First-principles data

Task: estimate the rev-vdW-DF2//r2SCAN+rVV10 result for the reaction C6H6N* + H* → aniline at a full inhibitor layer of aniline (bound by aniline + OH* → C6H6N* + H2O; 2.7 per nm²) on amorphous MoO3 with 4.1 OH per nm² (a model of molybdenum's native oxide) (1.46 nm² cell) (remark: r2SCAN+rVV10 missed its lab check on layers' densities and losses; a structure isn't fully relaxed; one patch of a glass that a learned potential made).
Answer: reaction energy (to the separated products) 0.75 eV

Q: What does rev-vdW-DF2 give for the reaction Al(N(CH3)2)2F* → Al(N(CH3)2)2* + F* on Al/Co-terminated CoAl(110) (remark: this method puts whole depositions too far uphill)?
A: The reaction energy (each species adsorbed separately) is 0.89 eV.

Q: What does rev-vdW-DF2 give for CH3CH2CH2(ads) → CH3CH2CH(ads) + H(ads) on the Co(0001) surface (remark: not checked against measurements)?
A: The reaction energy (each species adsorbed separately) is -0.15 eV.

Task: estimate the r2SCAN+rVV10//rev-vdW-DF2 result for the reaction NH3* + I* → NH2* + HI* on Mo(110) (remark: not checked against measurements).
Answer: reaction energy (each species adsorbed separately) 1.76 eV

Q: What does RPBE//rev-vdW-DF2 give for the reaction of adsorbed Ti(NH3)I4 to give adsorbed Ti(NH2)(HI)I3 on a slab of TiN(100) terminated by N/Ti (remark: this method puts whole depositions too far uphill; a pose with a barely broken bond is lower)?
A: The reaction energy (each species adsorbed separately) is 2.13 eV.

Q: What does HSE06-D3(BJ)//r2SCAN+rVV10 give for the reaction O-H* + HfCp(NMe2)3 → O-Hf(C5H5)(NMe2)2* + HNMe2 (HfCp(NMe2)3 = (cyclopentadienyl)tris(dimethylamido)hafnium) at a full inhibitor layer of trichloro(propyl)silane (bound by Si(nPr)Cl3 + H* → SiC3H7Cl2* + HCl; 2.5 per nm²) on a-HfO2 slab with 6.7 surface OH per nm² (in-plane cell area 1.19 nm²) (remark: not checked against measurements; one patch of a glass that a learned potential made)?
A: The reaction energy (from the separated reactants to the separated products) is 1.37 eV.

Q: What does RPBE//rev-vdW-DF2 give for CH3N(ads) → CH3(ads) + N(ads) on Al-terminated RuAl(100) (remark: not checked against measurements)?
A: The reaction energy (each species adsorbed separately) is -0.50 eV.

Q: What does RPBE//rev-vdW-DF2 give for the reaction O2* → 2 O* on Si-terminated MnP-type RhSi(011) (axes b < a < c) (remark: not checked against measurements)?
A: The reaction energy (each species adsorbed separately) is -2.20 eV.

Task: estimate the r2SCAN+rVV10 result for the reaction GaCH3(g) + H* → GaH(CH3)* (insertion in a surface bond) at a surface Ga atom on H/GaN(0001) (H on 3 of every 4 surface atoms, 1.05 nm² slab cell) (remark: not checked against measurements; other bonds change too).
Answer: reaction energy (from the separated reactants to the product) -2.31 eV

Task: estimate the RPBE//rev-vdW-DF2 result for Ta(C2H5)Cl4(ads) → Ta(C2H4)Cl4(ads) + H(ads) on Al-terminated Al3Ta(110) (remark: this method puts whole depositions too far uphill).
Answer: reaction energy (each species adsorbed separately) 0.54 eV

Task: estimate the rev-vdW-DF2 result for CH3N(C)CH* → CH3NCH* + C* on Rh(111) (remark: not checked against measurements).
Answer: reaction energy (each species adsorbed separately) -0.52 eV

Task: estimate the rev-vdW-DF2//r2SCAN+rVV10 result for the reaction O-H* + Mo(NMe2)4 → O-Mo(NMe2)3* + HNMe2 (Mo(NMe2)4 = tetrakis(dimethylamido)molybdenum) on methyl-terminated amorphous SiO2 with residual OH (2.8 Si-CH3 and 1.4 OH per nm²), a model of SiOCH (in-plane cell area 1.45 nm²) (remark: not checked against measurements; one patch of a glass that a learned potential made; the slab may have a lower form).
Answer: reaction energy (from the separated reactants to the separated products) -0.67 eV and reaction energy (from the separated reactants to the separated products, with the surface annealed) -0.76 eV